First-principles data

| Formula | Space group | System | Method | Remark | Result |
|---|---|---|---|---|---|
| Ir$_{3}$Te$_{8}$ | R$\bar{3}$, No. 148 | - | r²SCAN | without LO-TO splitting | highest zone-center phonon 183 cm-1 |
| CuAl | P6/mmm, No. 191 | uniaxial strain ε = +1.2% along [1$\bar{1}$00] | HSE06 | - | lowest optical phonon at the zone centre (negative if imaginary) 70.11 cm⁻¹ |
| AlSiCN | P3m1 | -1.6% uniaxial strain along [11-20] | r²SCAN | - | volume 10.3 Å³/atom |
| Hg$_{2}$Cd$_{2}$Se$_{2}$STe | Pm, No. 6 | - | r²SCAN | - | highest zone-centre vibration of the computed cell 242.3 cm⁻¹; energy of mixing from Cd2Hg2Se3Te and Cd2Hg2S3Te in the Pm structure 2.019 meV/atom |
| GaScCu$_{2}$S$_{4}$ | I$\bar{4}$, No. 82 | - | MACE-MPA-0 (machine-learned potential) | - | volume 20.3 Å³/atom |
| NaAsSe2 | R-3m | - | PET-OMat-S (machine-learned potential) | - | shear modulus (Hill average) 23.54 GPa; Young's modulus (Hill average) 58.94 GPa; elastic constant C11 83.41 GPa; elastic constant C12 23.30 GPa; elastic constant C13 22.77 GPa; elastic constant C33 57.20 GPa |
| LaCsSe$_{2}$O$_{8}$ | P$\bar{3}$m1, No. 164 | - | MACE-MPA-0 (machine-learned potential) | - | lowest optical phonon at the zone centre (negative if imaginary) 21.27 cm⁻¹ |
| BaCuGa3 | I4mm | - | r²SCAN | - | resistivity from phonons at 300 K (in the basal plane) 20.26 μΩ cm; resistivity from phonons at 300 K (along c) 35.57 μΩ cm; electron-phonon coupling constant λ 0.617; electrons' mean free path at 300 K 6.157 nm |
| Ta3WCN3 | Pm | - | r²SCAN | - | calculated band gap 0.00 eV |
| HfCdCu$_{2}$Se$_{2}$Te$_{2}$ | Fmm2, No. 42 | ε$_{biax}$ = +1% in the (001) plane | r²SCAN | without LO-TO splitting | highest zone-center phonon 227 cm-1 |
| Ti3NiCu8 | P-3m1 | - | HSEsol | - | volume 12.5 Å³/atom |
| ordered GaAs$_{0.875}$Sb$_{0.125}$ | P$\bar{4}$m2, No. 115 | - | r²SCAN | - | lowest optical phonon at the zone centre (negative if imaginary) 68.29 cm⁻¹; mean lattice thermal conductivity at 300 K 27.85 W/(m K); lattice thermal conductivity across the c axis at 300 K 27.70 W/(m K); lattice thermal conductivity along the c axis at 300 K 28.14 W/(m K); mean lattice thermal conductivity at 300 K with a single isotope of each element 28.38 W/(m K) |
| AlInZnSe$_{3}$S | P1, No. 1 | - | r²SCAN | doubtful | hole mass (harmonic mean over directions) 0.453 m_e |
| Zn$_{4}$CdS$_{2}$Te$_{3}$ | R3m, No. 160 | ε$_{biax}$ = +0.8% in the (10$\bar{1}$0) plane | MACE-MPA-0+D3(BJ) (machine-learned potential) | - | energy relative to the unstrained cell 0.842 meV/atom; mean in-plane stress, positive in tension 0.646 GPa |
| Cu3AsS2Se2 | C2 | - | LDA | - | volume 19.4 Å³/atom |
| Pb$_{4}$MgSe$_{5}$ | C2/m, No. 12 | - | GGA-PBEsol | doubtful | static dielectric constant 77.8 |